{"formula": "Sr2FeO2F2", "sg": "I4/mmm, no. 139", "case": "-3.6% [110] uniaxial strain", "xc": "PET-OMat-S (machine-learned potential)", "remark": "without LO-TO splitting", "highest-frequency Γ mode without LO–TO splitting [cm-1]": 540}
{"formula": "LaGa2", "sg": "I41/amd, no. 141", "xc": "BEEF-vdW", "remark": "without LO-TO splitting", "highest-frequency Γ mode without LO–TO splitting [cm-1]": 225}
{"formula": "ordered In0.25Ga0.75P", "sg": "P3m1, no. 156", "xc": "r²SCAN+D3(BJ)", "remark": "without LO-TO splitting", "highest-frequency Γ mode without LO–TO splitting [cm-1]": 391}
{"formula": "KNaLi2Be4P4", "sg": "C2/m, no. 12", "xc": "r²SCAN", "remark": "without LO-TO splitting", "highest-frequency Γ mode without LO–TO splitting [cm-1]": 675}
{"formula": "Rb4H4TeS3", "sg": "Cm", "xc": "MACE-MPA-0+D3(BJ) (machine-learned potential)", "remark": "without LO-TO splitting", "highest-frequency Γ mode without LO–TO splitting [cm-1]": 4101}
{"formula": "LaCl2I", "sg": "R-3m, no. 166", "xc": "r²SCAN+D3(BJ)", "remark": "without LO-TO splitting", "highest-frequency Γ mode without LO–TO splitting [cm-1]": 261}
{"formula": "CaPt3Ga4", "sg": "P4/mmm", "xc": "PET-OMAD-S (machine-learned potential)", "remark": "without LO-TO splitting", "highest-frequency Γ mode without LO–TO splitting [cm-1]": 201}
{"formula": "Pt2Si", "sg": "Immm", "case": "on the lattice of Cu2Si", "xc": "GGA-PBEsol", "remark": "without LO-TO splitting", "highest-frequency Γ mode without LO–TO splitting [cm-1]": 366}
{"formula": "Co3Ag2Al", "sg": "C2/m", "xc": "GGA-PBEsol", "remark": "without LO-TO splitting", "highest-frequency Γ mode without LO–TO splitting [cm-1]": 304}
{"formula": "Ga4Al4TeSe7", "sg": "P3m1, no. 156", "xc": "r²SCAN+D3(BJ)-ATM", "remark": "without LO-TO splitting", "highest-frequency Γ mode without LO–TO splitting [cm-1]": 458}
{"formula": "NiCr2SnO6", "sg": "R3, no. 146", "xc": "GGA-PBEsol", "remark": "without LO-TO splitting", "highest-frequency Γ mode without LO–TO splitting [cm-1]": 596}
{"formula": "SrCd2O3", "sg": "Immm, no. 71", "xc": "GGA-PBEsol", "remark": "without LO-TO splitting", "highest-frequency Γ mode without LO–TO splitting [cm-1]": 553}
{"formula": "Na3TeO3F3", "sg": "R3, no. 146", "xc": "SevenNet-l3i5 (machine-learned potential)", "remark": "without LO-TO splitting", "highest-frequency Γ mode without LO–TO splitting [cm-1]": 748}
{"formula": "La4Ti3O12", "sg": "R-3, no. 148", "case": "+1.2% equibiaxial strain in (11-20)", "xc": "GGA-PBEsol", "remark": "without LO-TO splitting", "highest-frequency Γ mode without LO–TO splitting [cm-1]": 735}
{"formula": "pyrite-type SnO2", "sg": "Pa-3, no. 205", "case": "+1% [111] uniaxial strain", "lab value": "unstrained SnO2 (rutile, P42/mnm): highest zone-centre phonon 782 cm⁻¹ (single crystal, B2g)", "xc": "PBEsol+D3", "remark": "without LO-TO splitting", "highest-frequency Γ mode without LO–TO splitting [cm-1]": 629}
{"formula": "YRuAl", "sg": "P-62m, no. 189", "xc": "HSE", "remark": "without LO-TO splitting", "highest-frequency Γ mode without LO–TO splitting [cm-1]": 322}
{"formula": "BeCd2O3", "sg": "Imm2", "case": "-2.4% biaxial strain in the (001) plane, other dimensions held", "xc": "MACE-MPA-0+D3(BJ) (machine-learned potential)", "remark": "without LO-TO splitting", "highest-frequency Γ mode without LO–TO splitting [cm-1]": 785}
{"formula": "PbZn4Se2Te3", "sg": "R3m, no. 160", "case": "in the unit cell of CdZn4Se2Te3", "xc": "GGA-PBEsol", "remark": "without LO-TO splitting", "highest-frequency Γ mode without LO–TO splitting [cm-1]": 243}
{"formula": "ZnCdAl2Br8", "sg": "P1, no. 1", "case": "in the unit cell of ZnCdAl2Cl8", "xc": "rVV10", "remark": "without LO-TO splitting", "highest-frequency Γ mode without LO–TO splitting [cm-1]": 436}
{"formula": "Al6P5Sb", "sg": "P3m1, no. 156", "xc": "r²SCAN", "remark": "without LO-TO splitting", "highest-frequency Γ mode without LO–TO splitting [cm-1]": 474}
{"formula": "AuAg4", "sg": "I4/m, no. 87", "case": "pressure: 10 GPa", "xc": "GGA-PBEsol", "remark": "without LO-TO splitting", "highest-frequency Γ mode without LO–TO splitting [cm-1]": 188}
{"formula": "CdGa2SiAs4", "sg": "I-42m", "xc": "GGA-PBEsol", "remark": "without LO-TO splitting", "highest-frequency Γ mode without LO–TO splitting [cm-1]": 384}
{"formula": "SrSiO3", "sg": "Pm-3m, no. 221", "xc": "r²SCAN", "remark": "without LO-TO splitting", "highest-frequency Γ mode without LO–TO splitting [cm-1]": 635}
{"formula": "SnGeBi2Se5", "sg": "R3m, no. 160", "xc": "LDA", "remark": "without LO-TO splitting", "highest-frequency Γ mode without LO–TO splitting [cm-1]": 200}
{"formula": "TaMoVCrC2", "sg": "P4mm, no. 99", "case": "-1% [110] uniaxial strain", "xc": "GGA-PBEsol", "remark": "without LO-TO splitting", "highest-frequency Γ mode without LO–TO splitting [cm-1]": 711}
{"formula": "BaPtZn", "sg": "P63/mmc, no. 194", "case": "+1% [11-20] uniaxial strain", "xc": "PET-OMat-S (machine-learned potential)", "remark": "without LO-TO splitting", "highest-frequency Γ mode without LO–TO splitting [cm-1]": 164}
{"formula": "TiAl3", "sg": "Pm-3m, no. 221", "case": "pressure: 12 GPa", "xc": "r²SCAN", "remark": "without LO-TO splitting", "highest-frequency Γ mode without LO–TO splitting [cm-1]": 416}
{"formula": "Cd3Zn2Se3STe", "sg": "Cm, no. 8", "case": "-1% [010] uniaxial strain", "xc": "Stillinger-Weber (force field)", "remark": "without LO-TO splitting", "highest-frequency Γ mode without LO–TO splitting [cm-1]": 405}
{"formula": "stannite Cu2ZnGeSe4", "sg": "I-42m, no. 121", "case": "applied [001]–[100] shear of +1.8%", "xc": "CHGNet 0.3.0+D3(BJ) (machine-learned potential)", "remark": "without LO-TO splitting", "highest-frequency Γ mode without LO–TO splitting [cm-1]": 199}
{"formula": "V2PdCuS4", "sg": "P-3m1", "xc": "GGA-PBEsol", "remark": "without LO-TO splitting", "highest-frequency Γ mode without LO–TO splitting [cm-1]": 539}
{"formula": "MgCu2SnTe3Se", "sg": "Cm, no. 8", "xc": "r²SCAN", "remark": "without LO-TO splitting", "highest-frequency Γ mode without LO–TO splitting [cm-1]": 279}
{"formula": "Ag4SnSb", "sg": "C2/m, no. 12", "xc": "r²SCAN", "remark": "without LO-TO splitting", "highest-frequency Γ mode without LO–TO splitting [cm-1]": 167}